{"formula": "Nb2C", "sg": "P-3m1", "case": "+1.2% shear, axes [1-100] and [11-20]", "xc": "PBEsol", "density of states within about 0.2 eV of the Fermi energy [states/eV per atom]": 0.490, "average vF [10⁵ m/s]": 2.926, "total energy per atom referenced to zero strain [meV per atom]": 0.828, "tangential stress [GPa]": 1.619}
{"formula": "FeSi2", "sg": "I4/mmm", "xc": "r2SCAN+rVV10", "density of states within about 0.2 eV of the Fermi energy [states/eV per atom]": 0.350, "average vF [10⁵ m/s]": 5.783, "spin polarization P close to the Fermi level [%]": 51.95, "largest on-site spin moment [μ_B]": 1.909, "energy difference ΔE with respect to the Cmce phase [meV per atom]": 291.9}
{"formula": "L12 GaPt3", "sg": "Pm-3m", "xc": "LDA", "density of states within about 0.2 eV of the Fermi energy [states/eV per atom]": 0.643, "average vF [10⁵ m/s]": 3.519}
{"formula": "NbTi2Sb", "sg": "Ama2", "case": "under biaxial strain of -1.5% in the (001) plane", "xc": "r²SCAN", "density of states within about 0.2 eV of the Fermi energy [states/eV per atom]": 1.212, "total energy per atom referenced to zero strain [meV per atom]": 4.288, "mean in-plane stress (negative in compression) [GPa]": -2.716}
{"formula": "Pt3Fe", "sg": "I4/mmm", "case": "(001)-plane biaxial strain: +1.5%, cell clamped out of plane", "xc": "PBEsol", "density of states within about 0.2 eV of the Fermi energy [states/eV per atom]": 1.110, "average vF [10⁵ m/s]": 2.684, "spin polarization P close to the Fermi level [%]": -6.64, "largest on-site spin moment [μ_B]": 3.132, "total energy per atom referenced to zero strain [meV per atom]": 10.50, "mean in-plane stress (negative in compression) [GPa]": 7.615, "lab value": "unstrained Pt3Fe (Pm-3m): ordered moment = 3.3 μB (for Fe)"}
{"formula": "Ru2Si", "sg": "P-62m", "xc": "r²SCAN", "density of states within about 0.2 eV of the Fermi energy [states/eV per atom]": 1.182}
{"formula": "PdMoTiTa", "sg": "P4mm", "case": "+3% shear, axes [100] and [001]", "xc": "SCAN", "density of states within about 0.2 eV of the Fermi energy [states/eV per atom]": 0.706, "average vF [10⁵ m/s]": 3.598}
{"formula": "GaZnRh2Ti2", "sg": "C2/m", "xc": "MS2", "density of states within about 0.2 eV of the Fermi energy [states/eV per atom]": 0.568}
{"formula": "Ba2AsVN4", "sg": "P4mm", "case": "on the lattice of Ba2SbVN4", "xc": "rev-vdW-DF2", "density of states within about 0.2 eV of the Fermi energy [states/eV per atom]": 0.167}
{"formula": "TiCrIr6", "sg": "P4/mmm", "xc": "HSE06", "density of states within about 0.2 eV of the Fermi energy [states/eV per atom]": 0.551, "spin polarization P close to the Fermi level [%]": 22.06, "largest on-site spin moment [μ_B]": 2.640}
{"formula": "Au3Ti", "sg": "Pm-3m", "xc": "r2SCAN+SOC", "density of states within about 0.2 eV of the Fermi energy [states/eV per atom]": 0.940, "largest on-site spin moment [μ_B]": 1.283, "magnitude of the largest atomic orbital magnetic moment [μ_B]": 0.060}
{"formula": "1T-NbSe2", "case": "under uniaxial strain of +1.2% in the [1-100] direction", "xc": "HSE06+D3(BJ)", "density of states within about 0.2 eV of the Fermi energy [states/eV per atom]": 0.516, "average vF [10⁵ m/s]": 5.285}
{"formula": "Sc2FeAl4Ga2", "sg": "I4/mmm", "xc": "PBEsol", "density of states within about 0.2 eV of the Fermi energy [states/eV per atom]": 0.511, "VRH shear modulus G [GPa]": 49.29, "Hill Young's modulus EH [GPa]": 126.0, "elastic constant C11 [GPa]": 170.2, "elastic constant C12 [GPa]": 54.37, "elastic constant C13 [GPa]": 53.96}
{"formula": "MoWY2Si2C", "sg": "Cm", "case": "under uniaxial strain of +2% in the [001] direction", "xc": "PBEsol", "density of states within about 0.2 eV of the Fermi energy [states/eV per atom]": 0.267, "total energy per atom referenced to zero strain [meV per atom]": 3.286, "longitudinal stress in uniaxial tension (+) or compression (−) [GPa]": 3.081}
{"formula": "Pt6Hf2C", "sg": "Fm-3m", "xc": "PBEsol+SOC", "density of states within about 0.2 eV of the Fermi energy [states/eV per atom]": 0.740}
{"formula": "TaSe2", "sg": "R3m", "case": "under 6 GPa pressure", "xc": "LDA (VWN)", "density of states within about 0.2 eV of the Fermi energy [states/eV per atom]": 0.777, "average vF [10⁵ m/s]": 2.961}